Computed values

Formula, Space group, Case, Theory, Remark, Average DOS within approximately ±0.4 eV of the Fermi level [states/eV per atom]
hexagonal GaRhZr, "P-62m, no. 189", "scandium atom occupying a zirconium lattice site, 16.7% Sc", MN15-L, doubtful: the cell's symmetry or starting geometry may have kept it from a lower structure, 0.606